HSE06 run on NaTaO3 (space group Cmcm) finished: computed band gap = 3.90 eV; vs experiment: NaTaO3 (Pnma): band gap 3.91 eV
HSEsol run on BaPbTi2O6 (space group Cm) finished: computed band gap = 3.52 eV
HSE06 run on K2HgSiTe4 (space group I-42m) finished: computed band gap = 1.57 eV
HSE06+D3(BJ) run on TiPtSe2Te2 (space group P3m1), +3% uniaxial strain along [1-100] finished: computed band gap = 0.00 eV
r2SCAN run on NaBeSb (space group P4/nmm) finished: computed band gap = 0.68 eV
optPBE-vdW run on Ir2Cu5 (space group R-3m) finished: computed band gap = 0.00 eV
r2SCAN run on Na2ZrSeO6 (space group R-3), -2% biaxial strain in the (0001) plane finished: computed band gap = 2.57 eV
SCAN0 run on AlAsO4 (space group C2221), on the lattice of GaAsO4 finished: computed band gap = 7.49 eV
HSE06 run on rhombohedral perovskite BiAlO3 finished: computed band gap = 4.22 eV
evGW@r²SCAN run on Ti3PtS8 (space group R-3m) finished: computed band gap = 1.14 eV
PBEsol+DMFT run on Ta2MnAu9 (space group P4/mmm) finished: computed band gap = 0.00 eV
rSCAN run on CoSn2 (space group I4/mcm) finished: computed band gap = 0.00 eV